DFT results

1. Pd$_{4}$La$_{3}$Se (P4/mmm): DFT (r2SCAN) enthalpy of formation -1.16 eV per atom
2. Ga$_{5}$As$_{3}$Te$_{3}$ (P31m): G0W0 with spin-orbit coupling calculated energy band gap 1.05 eV
3. Fe3CoGa (Cm): DFT (r2SCAN) max. atomic moment 2.92 μB, spontaneous magnetization 1.86 T, magnitude of the spin polarisation of the Fermi-level density of states 26 %, FM stabilisation energy against the most favourable competing order 57 meV per magnetic atom
4. Ti$_{4}$Sr$_{4}$Ge$_{5}$O$_{22}$(100) surface (P2$_{1}$/c): DFT (r2SCAN) surface energy 1.12 J/m²